Calculated properties

Task: estimate the transition-state theory on rev-vdW-DF2//r2SCAN+rVV10 result for the reaction [C2H3O2]* + Ru(EtCp)2 → EtCp* + [C2H3O2]Ru(EtCp) (Ru(EtCp)2 = bis(ethylcyclopentadienyl)ruthenium) at a full inhibitor layer of acetic acid (bound by AcOH + NH2* → C2H3O2* + NH3; 4.3 per nm²) on a-Si$_{3}$N$_{4}$ with 4.3 NH$_{2}$/nm² and 4.3 NH/nm² (1.16 nm² surface unit cell, gas-phase pressure of 10 Pa) (remark: not checked against measurements; from a constrained structure, not a true saddle; its edge-sharing tetrahedra may be unusually reactive; one patch of a glass that a learned potential made; the final products' energy is unknown; the slab has a lower form; with estimated vibrations).
Answer: log10(r$_{net}$ / s⁻¹) per site at 150 °C, competing reactions neglected -63.9, log10(r$_{net}$ / s⁻¹) per site at 250 °C, competing reactions neglected -51.9 and log10(r$_{net}$ / s⁻¹) per site at 350 °C, competing reactions neglected -43.8

Task: estimate the transition-state theory on r2SCAN+rVV10 result for the reaction O-H* + Hf(NEtMe)4 → O-Hf(NEtMe)3* + HNEtMe (Hf(NEtMe)4 = tetrakis(ethylmethylamido)hafnium) at a full inhibitor layer of trimethoxy(propyl)silane (bound by Si(nPr)(OMe)3 + H* → SiC5H13O2* + CH4O; 2.8 per nm²), less one molecule per cell, on a-SiO$_{2}$ (4.1 OH/nm²) (1.45 nm² surface unit cell, gas-phase pressure of 10 Pa) (remark: not checked against measurements; crowded by its periodic images; from a constrained structure, not a true saddle; one patch of a glass that a learned potential made; the slab has a lower form; with estimated vibrations).
Answer: log10(r$_{net}$ / s⁻¹) per site at 150 °C, competing reactions neglected 2.5, log10(r$_{net}$ / s⁻¹) per site at 250 °C, competing reactions neglected 0.5 and log10(r$_{net}$ / s⁻¹) per site at 350 °C, competing reactions neglected -0.9

Q: What does transition-state theory on r2SCAN+rVV10 give for the reaction [C4H10O3Si]H* + HfCp(NMe2)3 → [C4H10O3Si]Hf(C5H5)(NMe2)2* + HNMe2 (HfCp(NMe2)3 = (cyclopentadienyl)tris(dimethylamido)hafnium) at a full inhibitor layer of butyltrihydroxysilane (bound by Si(nBu)(OH)3 + OH* → SiC4H11O3* + H2O; 4.2 per nm²) on a-HfO$_{2}$ (6.7 OH/nm²) (1.19 nm² surface unit cell, gas-phase pressure of 10 Pa) (remark: not checked against measurements; from a constrained structure, not a true saddle; one patch of a glass that a learned potential made; the reference layer relaxed to a lower form; the separated products may be too high; with estimated vibrations)?
A: The log10(r$_{net}$ / s⁻¹) per site at 150 °C, competing reactions neglected is -4.6, the log10(r$_{net}$ / s⁻¹) per site at 250 °C, competing reactions neglected is -5.1 and the log10(r$_{net}$ / s⁻¹) per site at 350 °C, competing reactions neglected is -5.4.

Task: estimate the transition-state theory on optB88-vdW//r2SCAN+rVV10 result for the reaction [C5HF6O2]* + RuO4 → [C5HF6O2]O2RuO2* at a full inhibitor layer of hexafluoroacetylacetone (enol) (bound by Hhfac → C5HO2F6* + ½ H2; 2.5 per nm²) on Ru(0001) (clean surface) (1.57 nm² surface unit cell, gas-phase pressure of 10 Pa) (remark: not checked against measurements; the product can fall back, so it assumes a further step that takes 1 s; with estimated vibrations).
Answer: log10(r$_{net}$ / s⁻¹) per site at 150 °C, competing reactions neglected -9.9, log10(r$_{net}$ / s⁻¹) per site at 250 °C, competing reactions neglected -10.5 and log10(r$_{net}$ / s⁻¹) per site at 350 °C, competing reactions neglected -10.9